Crystal & Space group & System & Theory & Remark & net magnetic moment μ [μ_B/atom] \\
\hline
Ca2VO3 & Immm & uniaxial strain ∥ [010]: -0.8% & vdW-DF-cx & - & 0.00 \\
CrAlS3 & Cmc21 & - & DD-r²SCANH & - & 0.60 \\
YMn2GeSi & I4mm & - & r2SCAN & - & 0.96 \\
Mo2Sn2PtS10 & P-3m1 & - & HSE06 & - & 0.02 \\
CoGe & Pnma & lattice fixed to that of CoSi & HSE06 & - & 0.28 \\
HfMn2Pt9 & P-3m1 & - & PBEsol & - & 0.71 \\
CrCu5 & Cmmm & - & r2SCAN & not the ground state & 0.68 \\
VCdI4 & C2/m & - & HSE06+D3(BJ) & - & 0.50 \\